Calculated properties

| formula | space group | system | theory | remark | result |
|---|---|---|---|---|---|
| SiO$_2$/GaN (polar faces) | - | N atom (bonded to 1 Si at 1.76 Å and 3 Ga at 1.98 to 2.04 Å; bonded to the added Si; 1.4 Å into the GaN from the interface at the Ga face (0001) of GaN) at a Ga dangling bond (backed by three N) with Si in place of the Ga (charge +1; spin moment 1 μB; 0.9 Å into the GaN from the interface at the Ga face (0001) of GaN) in a stack | PBEsol ΔSCF on HSE06 geometries | atoms' shifts narrowly missed their lab check; one small model of the interface | N 1s binding-energy shift excluding final-state screening, vs. the same atom with no defect 0.94 eV; final-state (screening) contribution to the N 1s binding energy shift relative to the same atom in the defect-free structure 0.01 eV |
| m-hafnium oxide | - | carbon substitutional on oxygen paired with a zirconium substitutional on hafnium ($\mathrm{C_{O}}$–$\mathrm{Zr_{Hf}}$), charge +3, spin 1/2, on the O site with 3 Hf at a mean 2.08 Å, about C1 symmetry, nucleus: Zr with 6 O at 2.01 to 2.22 Å and 1 C at 2.63 Å, part of the defect, 2.63 Å from the atom with the most spin | DD-PBE0 on HSE06 geometries | the isotropic part is numerically unsure by about 3 MHz; the isotropic part lacks core polarization | ⁹¹Zr isotropic hyperfine coupling constant 3.79 MHz |
| cubic ZnS (F-43m) with Al on 6.25% of the Zn sites (1.6×10²¹ cm⁻³) | - | periodic array of neutral dopants, at the undoped r2SCAN lattice, no spin-orbit coupling | HSE06 on r2SCAN geometries | not checked against measurements; the sampled k-points may miss some valleys | height of the Fermi level above the conduction band bottom in the undoped crystal with the same free-electron density and a uniform neutralising background 1.279 eV |
| Ti(OiPr)4 adsorbed on bare Si0.5Ge0.5(100), with buckled dimers (p(2×2)) | - | not dissociated, surface concentration 0.41E14 cm-2 | r2SCAN+rVV10 | one random arrangement of the alloy | deformation energy of the surface 0.89 eV; E(adsorbate in adsorbed geometry) − E(relaxed free adsorbate) 1.81 eV; adsorbate-surface interaction energy E$_{int}$ at the adsorbed geometry -5.43 eV; E$_{ads}$,nl (nonlocal dispersion part of the adsorption energy) -0.90 eV |
| intermediate in the aqueous cleavage of the Si-Si bond of Si(OH)3-SiH2BH3⁻ (a cluster model of boron-doped silicon) by HF2⁻ | - | 3 further explicit waters, etchant at 1 mol/L, associative path; at this point: adduct | B3LYP-D4/C-PCM | continuum solvation is poor at so high a charge | silicon–silicon separation along the bond to the leaving group 2.354 Å; Si–F bond distance (new bond) 1.824 Å; angle between the newly bound group and the leaving group at the reaction center 91 ° |
| amorphous phase of In-Ga-Zn-O with 10:1:1 cation stoichiometry | - | interstitial H (charge -1; with two electrons trapped on metals) | r2SCAN | not checked against measurements; a learned potential made the glass; without the cell's charged background, about 0.2 eV higher per unit of positive charge; with the core hole its sign may differ; most sites may ionize in a larger cell; some sites aren't minima in HSE06; most sites include a lasting rearrangement of the glass; most sites are probably less stable than at charge +1 | defect-induced change in the average initial-state 1s binding energy of the same non-hydroxyl oxygen atoms within 4 Å of the defect (mean across 30 sites) -0.03 eV; defect-induced change in the average initial-state 1s binding energy of the same non-hydroxyl oxygen atoms within 4 Å of the defect (minimum across 30 sites) -0.18 eV; initial-state O 1s core-level shift (CLS) in binding energy, averaged over non-OH O within a 4 Å radius of the defect versus the same atoms in the pristine host, highest among 30 defect sites 0.19 eV |
| hafnium silicate | I4$_1$/amd | aluminum substitutional on silicon paired with a fluorine substitutional on oxygen ($\mathrm{Al_{Si}}$–$\mathrm{F_{O}}$), charge -1, spin 1/2, about Cs symmetry, nucleus: O with 1 Si at 1.63 Å and 2 Hf at 2.11 to 2.25 Å, 4.35 Å from the atom with the most spin, mean of 2 alike | PBEsol on HSE06 geometries | this charge is never the stable one | isotropic ¹⁷O hyperfine constant A$_{iso}$ -4.32 MHz; A$_{dip}$(¹⁷O) (A∥ = A$_{iso}$ + 2A_dip) -0.12 MHz; net spin within the atom's Voronoi cell 0.002 electrons |
| the aqueous cleavage of the Ge-Ge bond of Ge(GeH3)(OH)2-GeH3 (a cluster model of germanium) by HF2⁻ | - | 3 further explicit waters, etchant at 1 mol/L, associative path | ωB97M-V/SMD//B3LYP-D4 | this method missed its lab check | reactant complex (RC) electronic energy relative to infinitely separated reactants -48.8 kJ mol⁻¹; electronic energy of the first intermediate (adduct) relative to the separated reactants -24.3 kJ mol⁻¹; electronic energy of TS2 (Ge–Ge bond cleavage) relative to separated reactants 45.8 kJ mol⁻¹; electronic energy ΔE of intermediate 2 (after bond scission, with a new group bound to the centre) referenced to the free reactants 43.9 kJ mol⁻¹; electronic energy ΔE of the third TS (transfer of H) measured from the isolated reactants 55.7 kJ mol⁻¹ |
| silicon | Fd$\bar{3}$m | Si-site Ta impurity at the Frank partial bounding an extrinsic stacking fault, Burgers vector 1/3⟨111⟩, line along ⟨110⟩, fault plane (111), core structure: 5/7 ring, with every atom fourfold, one defect per 15.4 Å of line | HSE06 on r2SCAN geometries | not checked against measurements | thermodynamically stable defect charge state at the core, midgap Fermi level 0.00 e; equilibrium charge state q in the bulk for E$_F$ = E$_{VBM}$ + E$_g$/2 0.00 e; Fermi level above the bulk VBM at which the defect at the core changes between charge states +1 and 0 0.29 eV; bulk defect level (+1/0) above E$_v$ 0.36 eV; bulk defect level (0/-1) above E$_v$ 0.81 eV |
| AlF3 adsorbed on Al-terminated D023-ZrAl3(110) | - | - | optB88-vdW//rev-vdW-DF2 | the same calculation in rev-vdW-DF2 missed its lab check on binding energies | ΔG of adsorption at 200 °C and a pressure of 10 Pa, harmonic adsorbate model -1.04 eV; ΔG of adsorption at 300 °C and a pressure of 10 Pa, harmonic adsorbate model -0.79 eV; ΔG of adsorption at 400 °C and a pressure of 10 Pa, harmonic adsorbate model -0.54 eV |
| aluminum nitride | P6$_3$mc | Al-site Ca at a c-type TSD, Burgers vector b = [0001], ξ ∥ [0001], most stable core structure found, defect spacing of 10.0 Å along the dislocation line | dielectric-dependent r2SCAN hybrid on r2SCAN geometries | the same calculation in r2SCAN missed its lab check in Si | E$_b$ to the dislocation (q = -1, E$_b$ > 0 attractive) 4.36 eV |
| α-quartz SiO2 | P3221 | Hf on Si's site next to S on O's site, charge -1, spin 1/2, about C1 symmetry, nucleus: O with 1 Si at 1.59 Å and 1 Hf at 1.94 Å, 1.94 Å from the atom with the most spin | r2SCAN on HSE06 geometries | this charge is never the stable one | eQV_zz/h at the ¹⁷O nucleus -2.68 MHz; net spin within the atom's Voronoi cell 0.016 electrons |
| rutile SnO$_2$(110), hydroxylated with 4.7 terminal OH/nm² and 4.7 bridging OH/nm² | - | reaction O-H* + O-Sn(OMe)3* → (O)2Sn(OMe)2* + MeOH (later ligand exchange; following O-H* + Sn(OMe)4 → O-Sn(OMe)3* + MeOH; the grafted Sn is bonded to one O and one OH of the surface), periodic surface cell, 1.29 nm² | r2SCAN+rVV10 | not checked against measurements; sensitive to the slab's thickness; the starting surface has a lower form | reaction energy with products at infinite separation 1.06 eV; ΔE$_{rxn}$ (separated products, best site found) 0.94 eV; reaction energy to the adsorbed products, before desorption 0.14 eV; desorption energy E$_{des}$ (gaseous product) 0.92 eV |
| the reaction H2* → 2 H* on Si-terminated IrSi(011) (axes b < a < c) precovered with 12.7 H per nm² | - | 1.57 nm² cell | r2SCAN+rVV10//rev-vdW-DF2 | not checked against measurements | energy of reaction with all species adsorbed separately -0.65 eV |
| [Sn(C$_2$O$_4$)(OH)$_3$(H$_2$O)]⁻(aq) | - | octahedral, singlet, ligand bound by 2 carboxyl O; ligand, in any protonation state: oxalate | ωB97M-V/SMD//B3LYP-D4 with 12 explicit outer waters | - | Σq_IAO(outer H2O) -0.16 e |
| hexagonal La2O3 | P-3m1 | Ge on La's site next to interstitial O, charge -1, on the O site with 4 La at 2.37 to 2.45 Å, atom: Ge with 4 O at 1.74 to 1.80 Å, part of the defect | PBEsol ΔSCF on r2SCAN geometries | such values missed their lab check | Ge 2p core-level binding energy shift relative to substitutional Ge on the La site in charge state +1 -0.65 eV |
| Cu on the Si site at the (101) twin boundary in MnP-type NiSi | - | solute coverage 1.98 atoms/nm² | LAK + Landauer transport | the same calculation in r2SCAN missed its lab check on pure metals' clean boundaries; a lower structure may exist; may not be converged | solute-induced increase in specific grain boundary resistance 0.81 fΩ m²; resistance-area product 2.56 fΩ m²; average probability of electron reflection 61.3 %; Landauer conductance per unit area 0.2396 ×10¹⁵ S/m² |
| Al$_7$BN$_8$ | Cm | gold substitutional on boron ($\mathrm{Au_{B}}$), alloy with an ordered atomic arrangement | DD-RSH-CAM | spin-orbit coupling matters here, and is left out; less sure for a partly filled d or f shell | (-/2-) thermodynamic transition level above the valence band edge 2.77 eV; (-/2-) thermodynamic transition level below the conduction band edge 3.12 eV |
| disilicon dinitride oxide | Cmc2$_1$ | manganese substitutional on silicon ($\mathrm{Mn_{Si}}$), net charge +1, spin quantum number 1, approx. C1 local symmetry | HSE06 | - | total spin population on the Mn atoms 1.93 electrons; total spin population on the N atoms -0.01 electrons; total spin population on the O atoms 0.02 electrons; total spin population on the Si atoms 0.05 electrons |
| 2-atom Bi cluster on the Al(111) surface | - | most stable configuration found, no reaction with the surface | PBEsol | the same calculation in r2SCAN+rVV10 missed its lab check | −E$_{form}$ per atom of the adsorbed cluster, relative to isolated adatoms (positive = stable) -0.07 eV; E$_{detach}$ (one atom to an isolated adatom) -0.14 eV; binding energy per atom relative to free atoms (positive = bound) 3.17 eV |
| O at a subsurface interstitial site of the Al/Co-terminated CoAl(110) surface | - | most favorable subsurface site in the top 2.15 Å for the most weakly adsorbed atom at a coverage of 4.4 O atoms per nm² (3 per supercell), the rest left on the surface | r2SCAN+rVV10 on rescaled rev-vdW-DF2 geometries | the same calculation in rev-vdW-DF2 missed its lab check on pure metals; the slab may have a lower magnetic state | energy referenced to oxygen adsorbed on the surface 1.73 eV |
| amorphous In-Ga-Zn oxide (In:Ga:Zn = 1:4:1) | - | Ga atom (bonded to 4 O; 3.61 Å from the defect) at an O vacancy (charge +2; the missing O was bonded to 1 In and 2 Ga; nearest metals Ga at 2.1 Å, In at 2.1 Å, Ga at 2.6 Å, Ga at 3.0 Å and In at 3.5 Å) | r2SCAN | not checked against measurements; a learned potential made the glass; without the cell's charged background, about 0.2 eV higher per unit of positive charge; with the core hole its sign may differ | initial-state chemical shift of the Ga 1s binding energy from its mean in the defect-free film 0.11 eV; ΔE$_B$(Ga 1s, initial state) with respect to the same site in the defect-free cell 0.16 eV |
| boundary diffusion of C in hcp Ru along the (20$\bar{2}$1)[1$\bar{2}$10] symmetric tilt boundary | - | - | r2SCAN | this method missed its lab check | relative energy of substitutional C, referenced to the most stable C state there 1.60 eV; interstitial C energy relative to the most stable C site there 0.00 eV |
| the gas-phase protolysis Ga(CH3)3 + CH3CH(CH3)OH → Ga(CH3CH(CH3)O)(CH3)2 + CH4 | - | - | ωB97M-V//ωB97X-D3(BJ) | - | Eckart transmission coefficient for the highest-energy transition state at 100 °C 3.6; Eckart transmission coefficient for the highest-energy transition state at 200 °C 2.2; Eckart transmission coefficient for the highest-energy transition state at 300 °C 1.7; Eckart transmission coefficient for the highest-energy transition state at 400 °C 1.5 |